Calculated properties

the zinc-blende phase of AlN in which calcium substitution for 12.5% of the cations is compensated by vacancies on 4.17% of the nitrogen sublattice (stress-free, Al₄₂Ca₆N₄₆ SQS supercell, one configuration) was studied in LDA (remark: not checked against measurements), where its lattice parameter a equals 4.437 Å.

Within r2SCAN, Bi on Si's site next to interstitial Ni in diamond cubic Si (space group Fd-3m) (net spin 0 μB at charge +1 and 1 μB at charge 0) (remark: the pair isn't bound at some charges; depends on the cell's size; such values missed their lab check) is found to have a lattice relaxation energy in charge state +1, starting from the relaxed structure of charge state 0 of 0.02 eV, a S_HR in charge state +1, from the geometry of charge state 0 of 0.75, a ħΩ (charge +1, +1/0 configuration coordinate) of 25 meV, a lattice relaxation energy in charge state 0, starting from the relaxed structure of charge state +1 of 0.02 eV, a S_HR in charge state 0, from the geometry of charge state +1 of 0.71 and a ħΩ (charge 0, +1/0 configuration coordinate) of 23 meV.

An In atom (bonded to 5 O at 2.09 to 2.17 Å) in amorphous In-Ga oxide (In:Ga = 2:1) (defect-free, quenched sample 5) was studied in HSE06 on r²SCAN geometries (remark: such values missed their lab check, which had only other elements; a learned potential made the glass), where its QCC C_Q for In-115 equals -157 MHz.

Within one-shot HSE06 on r²SCAN+rVV10 orbitals and geometries, a vacuum-separated Hf₀.₅Zr₀.₅O₂ (100) slab containing 6 cation planes and constructed from the non-centrosymmetric orthorhombic structure (space group Pca2_1) (polar axis c, Hf and Zr in alternate planes, 1×2 cell, bare, doped with 1 Ce for Hf per 51 Å² cell, dopants in the second cation layer at the face with the lower vacuum level before doping) (remark: not checked against measurements; the k-mesh can miss a band edge) is found to have a vacuum level minus VBM at the face whose vacuum level was higher before doping of 8.35 eV, an ionisation energy at the face with the lower vacuum level before doping of 8.11 eV, an electron affinity at the face with the higher vacuum level before doping of 3.89 eV, an E_A at the face with the lower vacuum level prior to doping of 3.64 eV and a calculated energy band gap (counting any surface states) of 4.46 eV.

Within r²SCAN+rVV10, a B atom (in B2H5; bonded to 3 H and B, and to 3 Mo of the surface) of the adsorbed product of the step B2H6 → H* + B2H5* (B2H6 dissociates at its B-H bond) on adsorbate-free Mo(110) (adsorption density 0.89 nm⁻²) (remark: the product may have lower forms) is found to have a minimum B–H bond length of 1.28 Å, a longest B–H bond length of 1.35 Å, a bond length d(B-B) of 1.78 Å, a closest B–Mo contact distance to the surface of 2.29 Å, a longest B–Mo(surf) bond length of 2.59 Å and a z − z(top heavy atom of the adsorbate-free surface) of 1.8 Å.

An O atom (bonded to 2 Al at 1.77 Å and 1 Ga at 2.01 Å; 2.3 Å from the defect's centre; 0.9 Å into the amorphous Al2O3 from the interface at the Ga face (0001) of Al0.25Ga0.75N) at interstitial H (charge -1; 0.3 Å into the amorphous Al2O3 from the interface at the Ga face (0001) of Al0.25Ga0.75N) in a stack of Al2O3 on Al0.25Ga0.75N(0001) was studied in HSE06 ΔSCF (remark: atoms' shifts narrowly missed their lab check; one small model of the interface; the glass has partly ordered), where its core-level shift (CLS) of O 1s from its mean binding energy inside the pristine (defect-free) amorphous Al₂O₃ equals -0.92 eV.

The La-Ta pair (La(Hf)–Ta(Hf)) in ferroelectric orthorhombic HfO₂ (charge +1, spin 1/2, about C1 symmetry, nucleus: O with 1 O at 2.07 Å, 2 Hf at 2.08 to 2.09 Å and 1 La at 2.31 Å, with the most spin) was studied in HSE06 (remark: a lower, rearranged state exists; the electron may be partly the host's own), where its atomic p spin population ρ_p (PAW sphere) equals 0.451 electrons.

A surface O atom (bonded to H and Si; donating an H bond to N; 1.2 Å below the adsorbate-free surface's top heavy atom) beside reacted NH3 (split into CH5N (with CH3 from the slab, with no bond to the surface) and H (on O)) on SiO₂(101) (α-cristobalite, 4.9 OCH₃ nm⁻²) (adsorption density 0.61 nm⁻²) was studied in r²SCAN ΔSCF on r²SCAN+rVV10 geometries (remark: its lab check passed, but had no case like this; other products may be lower), where its O 1s BE (vs. E_vac of the adsorbate-free surface, one-point calibration to experiment) equals 536.04 eV, its oxygen 1s core-electron binding energy shift (ΔCEBE) from the same level in the substrate equals -0.81 eV, its ΔBE_initial(O 1s) vs. substrate peak equals -0.95 eV and its final-state component of the O 1s CLS (referenced to the substrate line) equals 0.14 eV.